| crystal | symmetry | system | theory | remark | result |
|---|---|---|---|---|---|
| YFe6Si6 | P6/mmm | Ge-on-Si substitution (site 2 of 3), 1 in 18 | GGA-PBEsol | - | electronic density of states near the Fermi level (within about 0.4 eV) 0.800 states/eV per atom; electron spin polarization in an energy window around E_F -48.25 %; total magnetization of the cell 19.55 Bohr magnetons; largest on-site spin moment 1.215 Bohr magnetons |
| Bi5S8 | F-43m | - | HISS | doubtful: the cell's symmetry or starting geometry may have kept it from a lower structure | electronic density of states near the Fermi level (within about 0.4 eV) 0.209 states/eV per atom |